Computed values

## rock salt AlN with Mg on 16.7% of the cation sites and Sn on 16.7% of the cation sites, stress-free, one quasi-random Al32Mg8Sn8N48 cell
HSE06 on r2SCAN+rVV10 geometries results
remark: this method missed its lab check
computed band gap (counting any defect levels): 4.15 eV

## PtSe₂ under ZrSSe (S-Zr-Se from the bottom), AbC AcB-stacked bilayer, stacking sequence read from the bottom up, capital letters denote anions, lattice-matched by strain
HSE06 on r2SCAN+rVV10 geometries results
remark: not checked against measurements
computed band gap: 1.02 eV